Simulation summary

crystal  symmetry  system  functional  remark  result  observed
Sc2Ti2O7  No. 12  -  HSE06 hybrid DFT  -  theoretical least direct gap 5.57 eV  -
ordered Cd0.25Zn0.75S  No. 215  temperature: 300  Boltzmann equation in PET-MAD, on a structure that the potential relaxed and DFT didn't  -  share of the lattice thermal conductivity that is tunnelling between modes at 300 K by the Boltzmann equation in a learned potential 1.53 %; share of the heat-carrying phonons' scattering that is by four-phonon collisions at 300 K by the Boltzmann equation in a learned potential 19.0 %; free path beyond which half of the heat is carried at 300 K by the Boltzmann equation in a learned potential 207.5 nm; lattice thermal conductivity along a at 300 K by the Boltzmann equation in a learned potential 13.83 W/(m K); lattice thermal conductivity along b at 300 K by the Boltzmann equation in a learned potential 13.83 W/(m K); lattice thermal conductivity along c at 300 K by the Boltzmann equation in a learned potential 13.83 W/(m K)  -
CePdHg  P-62m  -  r2SCAN meta-GGA  -  density 10.69 g/cm³; energy above competing phases -22 meV/atom; cohesive energy 3.56 eV/atom; states at Fermi level 0.88 per eV per atom  -
(01-12) CdAl10O16 surface  No. 160  -  r2SCAN meta-GGA  -  surface energy 1.22 J/m2  -
Sc5AsSe4  Immm  -  r2SCAN meta-GGA  -  formation energy -1.79 eV/atom  -
CaZrN2  No. 166  -  an optimally tuned hybrid (PBE-based, with a spin-orbit correction)  -  theoretical excess of the least direct gap over the band gap, by the optimally tuned hybrid 0.68 eV  -
VWO5  No. 85  -  r²SCAN+U+rVV10  -  magnetic moment 0.00 μB/atom  -
MgBeSi2P4  No. 82  -  r²SCAN+rVV10  -  magnetic moment 0.00 μB/atom  -
Cu3SI2  No. 44  -  r2SCAN meta-GGA  -  theoretical band gap 0.00 eV  -
(101) P2TeSe2 surface  No. 12  -  r²SCAN+rVV10  -  surface energy 0.21 J/m2  -
Mg3Te2Se  Cc  -  AMSET without the carriers' screening of phonons (r²SCAN's bands fitted to HSE06's, with spin-orbit coupling)  -  mobility of electrons at 600 K by AMSET 81 cm²/(V s); peak power factor with electrons at 600 K by AMSET 5.5 μW/(cm K²); Seebeck coefficient with 10¹⁹ electrons per cm³ at 600 K by AMSET -193 μV/K; peak figure of merit with electrons at 600 K for an assumed lattice 0.19; mobility of electrons at 600 K by AMSET along the second-best axis 79 cm²/(V s); rate at which polar phonons scatter electrons in the pure crystal at 600 K 98.6 per ps  -
W3CrB4  No. 38  -  r2SCAN meta-GGA  -  largest atomic moment 1.83 μB; magnetisation 0.27 T; size of the spin polarisation at Fermi level 4 %; lead of parallel spins over the best other order 10 meV per magnetic atom  -
AgCuInGaTe4  No. 82  -  HSEsol  -  theoretical band gap 1.11 eV  -
BiGeTe3  R3m  -  r²SCAN+rVV10  -  density 7.16 g/cm³; energy above competing phases 90 meV/atom; cohesive energy 2.92 eV/atom; states at Fermi level 0.61 per eV per atom  -
rock-salt zinc(II) oxide  -  -  B3LYP  -  formation energy -1.46 eV/atom  ZnO (wurtzite, P63mc): formation enthalpy -83.17 kcal/mol
(210) orthorhombic zinc silicon nitride surface  -  -  r2SCAN meta-GGA  may be polar  surface energy 2.31 J/m2  -